| Compound | Space group | System | Functional | Result |
|---|---|---|---|---|
| PbTe3Th(111) surface | Fddd, orthorhombic | - | DFT-r2SCAN | ionization potential 5.89 eV |
| Cl4K2Mg | Pnma, orthorhombic | temperature: 300 | Boltzmann equation in PET-MAD, on a structure that the potential relaxed and DFT didn't | κ_C/(κ_P + κ_C) at 300 K (phonon BTE, ML potential) 32.25 %; τ_4ph⁻¹/τ_tot⁻¹ for heat-carrying phonons at T = 300 K (machine-learned potential, Boltzmann equation) 19.4 %; Λ at κ_cum/κ_L = 0.5 (MLP-based phonon BTE, 300 K) 6.6 nm; MLIP lattice thermal conductivity in the a direction at 300 K from the phonon BTE 0.54 W m⁻¹ K⁻¹; b-axis lattice thermal conductivity at 300 K (machine-learned interatomic potential, phonon BTE) 0.71 W m⁻¹ K⁻¹; c-axis lattice thermal conductivity at 300 K from the Boltzmann transport equation with a machine-learned potential 1.05 W m⁻¹ K⁻¹ |
| CoAl6Si2 | P-62m | - | anisotropic Eliashberg theory in r²SCAN | T_c (anisotropic Eliashberg, r2SCAN, any SOC correction included) 0.0 K |
| As2S2Te | Pnn2, orthorhombic | - | r²SCAN+rVV10 | formation energy from the elements -0.11 eV per atom |